Simulation summary

Within r2SCAN+rVV10, a surface Hf atom (bonded to 6 O, and to F of the adsorbate; 1.0 Å below the adsorbate-free surface's top heavy atom; one of 2 alike) beside intact adsorbed MoF6 on bare monoclinic HfO2(001) (coverage 0.95 per nm²) (remark: the surface is metastable, as it has a lower form; partly dissociated, with a bond stretched by over 18%; at best metastable, as a reacted form is lower; a bond of the surface opens) is found to have a shortest bond length Hf-O of 1.99 Å, a longest bond length Hf-O of 2.80 Å and a bond length Hf-F (to the adsorbate) of 2.49 Å.